Calculated properties

a free-standing (010) film of 6 cation layers cut from polar orthorhombic (Pca21) Hf0.5Zr0.5O2, polar axis c, Hf and Zr in alternate planes, 2×1 cell, bare, doped with 2 La for Hf and 1 O vacancy per 53 Å² cell, dopants in the second cation layer / r2SCAN+rVV10 (remark: not checked against measurements; includes a move of the O vacancy to the surface) / ΔE_sol(La) (hex. La2O3 in, monoclinic HfO2 out): 0.040 eV per La / change in E_vac(dopant side) − E_vac(far side) due to doping: -0.72 eV
free-standing (001) slab of antipolar orthorhombic (Pbca) ZrO2 with 6 cation layers, indexing cell: 10.1 × 5.3 × 5.1 Å, surfaces: bare, defects per 53 Å² cell: 2 La_Zr and 1 V_O, dopant position: second cation layer / r2SCAN on r2SCAN+rVV10 geometries (remark: not checked against measurements) / ΔE_sol(La) (hex. La2O3 in, monoclinic ZrO2 out): -0.297 eV per La / change in E_vac(dopant side) − E_vac(far side) due to doping: 1.29 eV
substrate-free HfO2 film with a thickness of 6 cation layers, cut parallel to the (010) plane of the polar Pca21 crystal, polar axis c, 2×1 cell, bare, doped with 1 La for Hf and 1 interstitial H per 53 Å² cell, dopants in the outermost cation layer at the face with the higher vacuum level before doping / LDA on r2SCAN+rVV10 geometries (remark: not checked against measurements) / dopant solution energy (H2O and hexagonal La2O3 consumed, monoclinic HfO2 formed): -2.475 eV per La / change in vacuum level difference upon doping (initially higher-E_vac face minus initially lower-E_vac face): -1.88 eV